Computed values

a-GaZnO (Ga:Zn = 1:2), O atom (bonded to 4 Zn; 2.77 Å from the defect) at an O vacancy holding two H (charge 0; as two H on metals; the missing O was bonded to 4 Zn; nearest metals Zn at 1.6 Å, Zn at 1.8 Å, Zn at 2.3 Å, Zn at 2.6 Å and Zn at 3.4 Å) by HSE06 on r²SCAN geometries (remark: such values missed their lab check; a learned potential made the glass) -> ¹⁷O C_Q -2.92 MHz
a-GaZnO (Ga:Zn = 1:5), O atom (bonded to 4 Zn; 3.26 Å from the defect) at an O vacancy holding two H (charge +2; as one H on metal and a hydroxyl; the missing O was bonded to 4 Zn; nearest metals Zn at 1.9 Å, Zn at 2.0 Å, Zn at 2.4 Å, Zn at 2.7 Å and Zn at 3.5 Å) by HSE06 on r²SCAN geometries (remark: such values missed their lab check; a learned potential made the glass) -> ¹⁷O C_Q -2.08 MHz
amorphous Ga-Zn oxide (Ga:Zn = 1:1), O atom (bonded to 1 Ga and 3 Zn; 3.61 Å from the defect) at interstitial H (charge +1; as a hydroxyl; nearest metals Zn at 2.3 Å, Zn at 2.4 Å, Zn at 2.4 Å, Zn at 2.6 Å and Ga at 3.6 Å) by r2SCAN (remark: such values missed their lab check; a learned potential made the glass) -> ¹⁷O C_Q 3.33 MHz, quadrupolar asymmetry 0.68
amorphous In-Ga-Zn-O (In:Ga:Zn = 4:1:1), O atom (bonded to 3 In and 1 Zn; 2.86 Å from the defect) at an O vacancy (charge 0; the missing O was bonded to 4 In; nearest metals In at 1.9 Å, In at 2.2 Å, In at 2.3 Å, In at 2.7 Å and In at 3.9 Å) by LAK on r²SCAN geometries (remark: such values missed their lab check; a learned potential made the glass) -> ¹⁷O C_Q 2.57 MHz
amorphous In-Ga-Zn-O (In:Ga:Zn = 1:3:6), O atom (bonded to 1 Ga and 3 Zn; 2.94 Å from the defect) at an O vacancy with one H 2.9 Å away (charge -1; as H on metal; the missing O was bonded to 1 Ga and 2 Zn; the metals nearest to the vacant site are Ga at 1.5 Å, Zn at 1.7 Å, Zn at 1.8 Å, Zn at 2.7 Å and Ga at 3.3 Å) by LAK on r²SCAN geometries (remark: such values missed their lab check; a learned potential made the glass; metals trap two of the electrons, and in HSE06 such forms are almost never as stable as charge +1) -> ¹⁷O C_Q -2.30 MHz
amorphous In-Ga-Zn oxide (In:Ga:Zn = 5:1:6), O atom (bonded to 1 In and 3 Zn; 3.69 Å from the defect) at an O vacancy with one H 2.5 Å away (charge -1; as H on metal; the missing O was bonded to 2 In and 2 Zn; the metals nearest to the vacant site are In at 1.6 Å, In at 1.9 Å, In at 2.5 Å, Zn at 2.5 Å and Zn at 2.8 Å) by LAK on r²SCAN geometries (remark: such values missed their lab check; a learned potential made the glass; it may ionize in a larger cell; metals trap two of the electrons, and in HSE06 such forms are almost never as stable as charge +1; includes a lasting rearrangement of the glass; the sign means little, as η is near 1) -> ¹⁷O C_Q -1.79 MHz
amorphous In-Ga-Zn oxide (In:Ga:Zn = 5:1:3), O atom (bonded to 4 In; 3.42 Å from the defect) at an O vacancy (charge +2; the missing O was bonded to 2 In and 2 Zn; nearest metals Zn at 2.4 Å, In at 2.6 Å, Zn at 2.6 Å, In at 2.7 Å and In at 3.3 Å) by r2SCAN (remark: such values missed their lab check; a learned potential made the glass; includes a lasting rearrangement of the glass) -> ¹⁷O C_Q 2.92 MHz, quadrupolar asymmetry 0.73
amorphous In-Ga-Zn oxide (In:Ga:Zn = 1:1:4), O atom (bonded to 2 In and 2 Zn; 3.35 Å from the defect) at an O vacancy (charge 0; the missing O was bonded to 1 In, 1 Ga and 2 Zn; nearest metals Ga at 1.6 Å, Zn at 1.7 Å, In at 2.1 Å, Zn at 2.6 Å and Ga at 3.3 Å) by HSE06 on r²SCAN geometries (remark: such values missed their lab check; a learned potential made the glass; the sign means little, as η is near 1) -> ¹⁷O C_Q 2.32 MHz
glassy Ga2O3, O atom (bonded to 3 Ga; 2.82 Å from the defect) at interstitial H (charge -1; as a hydroxyl; nearest metals Ga at 2.4 Å, Ga at 2.5 Å, Ga at 2.6 Å, Ga at 2.6 Å and Ga at 2.9 Å) by HSE06 on r²SCAN geometries (remark: such values missed their lab check; a learned potential made the glass; metals trap two of the electrons; includes a lasting rearrangement of the glass) -> ¹⁷O C_Q 5.43 MHz
amorphous In-Ga-Zn oxide (In:Ga:Zn = 2:1:3), O atom (of a hydroxyl; neighbours Zn at 2.06 Å (which has 4 O), In at 2.08 Å (5 O), Zn at 2.26 Å (5 O); H at 1.039 Å; 1.04 Å from the defect) at an O vacancy holding two H (charge +2; as one H on metal and a hydroxyl; the missing O was bonded to 3 In and 1 Zn; nearest metals In at 2.0 Å, Zn at 2.3 Å, In at 2.4 Å, In at 2.8 Å and Zn at 2.8 Å) by HSE06 on r²SCAN geometries (remark: such values missed their lab check; a learned potential made the glass) -> ¹⁷O C_Q 3.76 MHz, quadrupolar asymmetry 0.26
amorphous In-Ga-Zn-O (In:Ga:Zn = 2:3:1), O atom (bonded to 2 In and 1 Ga; 3.40 Å from the defect) at an O vacancy (charge +2; the missing O was bonded to 2 In, 1 Ga and 1 Zn; nearest metals In at 2.1 Å, Ga at 2.2 Å, In at 2.3 Å, Zn at 2.6 Å and In at 3.2 Å) by LAK on r²SCAN geometries (remark: such values missed their lab check; a learned potential made the glass) -> ¹⁷O C_Q 5.13 MHz
a-InZnO (In:Zn = 1:2), O atom (of a hydroxyl; neighbours Zn at 2.01 Å (which has 5 O), In at 2.16 Å (6 O); H at 0.971 Å; 0.97 Å from the defect) at interstitial H (charge -1; as a hydroxyl; nearest metals Zn at 2.2 Å, In at 2.5 Å, Zn at 2.5 Å, Zn at 2.6 Å and Zn at 2.7 Å) by r2SCAN (remark: such values missed their lab check; a learned potential made the glass; it may ionize in a larger cell; metals trap two of the electrons, and in HSE06 such forms are almost never as stable as charge +1; includes a lasting rearrangement of the glass) -> ¹⁷O C_Q -6.10 MHz, quadrupolar asymmetry 0.54
a-InZnO (In:Zn = 1:1), O atom (bonded to 1 In and 2 Zn; 2.95 Å from the defect) at interstitial H (charge -1; as H on metal; nearest metals In at 1.8 Å, Zn at 2.6 Å, In at 3.1 Å, Zn at 3.1 Å and Zn at 3.1 Å) by HSE06 on r²SCAN geometries (remark: such values missed their lab check; a learned potential made the glass; usually not the lowest form at this charge) -> ¹⁷O C_Q 4.15 MHz
a-InGaO (In:Ga = 1:1), O atom (bonded to 2 In and 1 Ga; 3.02 Å from the defect) at an O vacancy holding one H (charge -1; as H on metal; the missing O was bonded to 3 In and 1 Ga; nearest metals Ga at 1.5 Å, In at 2.4 Å, In at 2.4 Å, In at 2.5 Å and Ga at 3.6 Å) by LAK on r²SCAN geometries (remark: such values missed their lab check; a learned potential made the glass; it may ionize in a larger cell; metals trap two of the electrons, and in HSE06 such forms are almost never as stable as charge +1) -> ¹⁷O C_Q 1.57 MHz
amorphous In-Ga-Zn oxide (In:Ga:Zn = 3:2:1), O atom (bonded to 2 In, 1 Ga and 1 Zn; to 1 In, 1 Ga and 1 Zn without the defect; 3.67 Å from the defect) at interstitial H (charge +1; as a hydroxyl; nearest metals Ga at 2.5 Å, In at 2.7 Å, Zn at 2.8 Å, Ga at 3.1 Å and In at 3.1 Å) by r2SCAN (remark: such values missed their lab check; a learned potential made the glass; includes a lasting rearrangement of the glass) -> ¹⁷O C_Q 1.98 MHz, quadrupolar asymmetry 0.58
amorphous In-Ga-Zn-O (In:Ga:Zn = 1:3:2), O atom (bonded to 2 Ga and 1 Zn; 3.62 Å from the defect) at interstitial H (charge -1; as H on metal; nearest metals Ga at 1.8 Å, Zn at 1.8 Å, Zn at 2.8 Å, In at 2.9 Å and Ga at 3.1 Å) by LAK on r²SCAN geometries (remark: such values missed their lab check; a learned potential made the glass; usually not the lowest form at this charge) -> ¹⁷O C_Q 3.88 MHz